alpha-cristobalite SiO2 (101) surface carrying 4.9 × 10¹⁴ single silanols/cm², band of the symmetric C-H stretch of CH3 bonded to O (one mode per cell) at the reacting site after the step O-H* + SiMe3(OMe) → O-SiMe2(OMe)* + CH4, A_cell = 1.6 nm² by PBEsol (remark: the product may have lower forms) => mean length of the stretching bonds 1.104 Å
hydroxylated monoclinic HfO2(-111), with 2.3 terminal OH and 2.3 bridging OH per nm², band of the O-H stretch of OH bonded to Hf (one mode per cell) at the reacting site before the step O-H* + Si(nPr)Cl3 → O-Si(nPr)Cl2* + HCl, 1.3 nm² cell by r2SCAN+rVV10 => mean length of the stretching bonds 0.961 Å, Cartesian force constant between the bond's two atoms (along the bond) 49.7 eV/Å²
Si(100)-(2×1), with one OH and one H on each dimer, and every OH on the same side of the row, band of the symmetric Mo-O stretch of O bonded to Mo (one mode per cell) at the reacting site before the step O-H* + O-MoO2Cl* → (O)2MoO2* + HCl (earlier: MoO2Cl2 binds at O-H and loses Cl as HCl), 1.2 nm² cell by r2SCAN+rVV10 => mean length of the stretching bonds 1.690 Å, Cartesian force constant between the bond's two atoms (along the bond) 47.7 eV/Å²
bare Rh(111), band of the symmetric Rh-C stretch of CH3 bonded to two Rh (one mode per cell) at the reacting site after the step AlMe3 → AlMe2* + Me*, 1.0 nm² cell by r2SCAN+rVV10 (remark: the product may have lower forms) => mean length of the stretching bonds 2.134 Å, Cartesian force constant between the bond's two atoms (along the bond) 5.6 eV/Å²
bare InAs(110) surface, band of the In-Cl stretch of Cl bonded to In (one mode per cell) at the reacting site after the step HfCl4 → HfCl3* + Cl*, A_cell = 1.6 nm² by PBEsol (remark: the product may have lower forms) => mean length of the stretching bonds 2.387 Å
β-Si3N4(0001) surface terminated with 6.0 NH2 and 6.0 NH per nm², band of the Mo-N stretch of N bonded to Mo and Si (mixed with the Si-N stretch of N bonded to Mo and Si; twist of NH2 bonded to two Si; one mode per cell) at the reacting site before the step N-MoF5* + N2H4 → N-MoF4(NHNH2)* + HF (earlier: MoF6 binds at N-H and loses F as HF; one surface proton had also moved), A_cell = 1.5 nm² by r2SCAN+rVV10 => mean length of the stretching bonds 1.768 Å, Cartesian force constant between the bond's two atoms (along the bond) 31.6 eV/Å², share of the named motion in the band 36 %
adsorbate-free Mo(110), band of the symmetric Co-C stretch of CH bonded to two C and Co (one mode per cell) at the reacting site after the step CoCp(CO)2 → Co(C5H5)(CO)* + CO*, A_cell = 1.1 nm² by PBEsol (remark: the product may have lower forms) => mean length of the stretching bonds 2.061 Å
adsorbate-free Cu(111), band of the symmetric Ru-O stretch of O bonded to three Cu and Ru (mixed with the antisymmetric Cu-O stretch of O bonded to three Cu and Ru; one mode per cell) at the reacting site after the step RuO4 → RuO3* + O*, A_cell = 0.9 nm² by r2SCAN+rVV10 (remark: the product may have lower forms) => mean length of the stretching bonds 1.892 Å, Cartesian force constant between the bond's two atoms (along the bond) 13.1 eV/Å², share of the named motion in the band 57 %
surface-hydroxylated α-Al2O3(0001) with bridge-bonded OH at an areal density of 15.3 nm⁻², band of the O-H stretch of hydrogen-bonded OH bonded to two Al (one mode per cell) at the reacting site before the step O-H* + O-SiMe2(NMe2)* → (O)2SiMe2* + HNMe2 (earlier: SiMe2(NMe2)2 binds at O-H and loses NMe2 as HNMe2), A_cell = 1.4 nm² by PBEsol => mean length of the stretching bonds 1.012 Å
O-covered W(110) (2×1, 0.5 ML, threefold hollows), band of the symmetric N-C stretch of CH3 bonded to N (one mode per cell) at the reacting site after the step SiMe3(NMe2) → SiMe3* + NMe2*, A_cell = 1.1 nm² by r2SCAN+rVV10 (remark: the product may have lower forms) => mean length of the stretching bonds 1.471 Å, Cartesian force constant between the bond's two atoms (along the bond) 17.0 eV/Å²
H/Ge(001)-(2×1) (fully covered apart from the reacting sites), band of the symmetric B-H stretch of BH2 bonded to two Ge (one mode per cell) at the reacting site after the step B2H6(g) → BH3* + BH3(g) (at the two atoms of one dimer (bare Ge and bare Ge)), A_cell = 2.6 nm² by PBEsol (remark: the product may have lower forms) => mean length of the stretching bonds 1.208 Å
adsorbate-free Al(111), band of the symmetric Si-C stretch of CH3 bonded to Si (one mode per cell) at the reacting site before the step SiMe3* → SiMe2* + Me* (earlier: SiMe3(NMe2) dissociates at its bond to NMe2), A_cell = 1.1 nm² by rev-vdW-DF2 => mean length of the stretching bonds 1.900 Å